Task: estimate the RPBE result for W self-diffusion along the Σ5 (310)[001] symmetric tilt grain boundary in bcc W (remark: the same calculation in r2SCAN missed its lab check).
Answer: migration barrier of the W vacancy (along [001]) 1.54 eV, migration barrier of the W vacancy (along [1-30]) 1.72 eV, migration barrier of the W self-interstitial (along [001]) 0.12 eV and migration barrier of the W self-interstitial (along [1-30]) 0.73 eV